{"compound": "Sn5GeSi4", "space_group": "Cm, #8", "system": "silicon-site arsenic (next to 4 Sn), 1 out of 12", "method": "WC", "computed gap between filled and empty levels [eV]": 0.000}
{"compound": "NaCl-type SnSe", "system": "tin-site rhenium, 1 out of 16", "method": "HSE06", "remark": "doubtful: the moment doesn't fit the electron count, so bands are partly filled on this k-mesh", "computed gap between filled and empty levels [eV]": 0.000, "net spin moment of the cell [μB]": 4.25, "largest spin moment on one atom [μB]": 2.755}
{"compound": "cubic antiperovskite Ba3SnO", "system": "oxygen-site sulfur, 1 out of 8", "method": "GAM", "computed gap between filled and empty levels [eV]": 0.000}
{"compound": "ZnSO4", "space_group": "Pnma, #62", "system": "oxygen-site arsenic (site 2 of 3), doped with 3.12% arsenic", "method": "HSE06", "computed gap between filled and empty levels [eV]": 2.453, "net spin moment of the cell [μB]": 1, "largest spin moment on one atom [μB]": 0.432}
{"compound": "In4P2AsSb", "space_group": "Cm", "system": "Ge substituting for As (site 2 of 2), 1 in 6", "method": "r2SCAN", "computed gap between filled and empty levels [eV]": 0.000}
{"compound": "SrSnO3", "space_group": "Imma", "system": "Ru substituting for Sn, 1 in 6", "method": "HSE06", "computed gap between filled and empty levels [eV]": 1.953, "net spin moment of the cell [μB]": 2, "largest spin moment on one atom [μB]": 1.345}
{"compound": "BaB2VO6", "space_group": "R-3", "system": "Be substituting for B, 1 in 8", "method": "HSE06", "computed gap between filled and empty levels [eV]": 0.914, "net spin moment of the cell [μB]": 3, "largest spin moment on one atom [μB]": 0.956}
{"compound": "Cd2SeTe", "space_group": "Pmm2, #25", "system": "neutral cadmium monovacancy (site 5 of 6), 24-atom host supercell", "method": "rev-vdW-DF2", "computed gap between filled and empty levels [eV]": 0.000}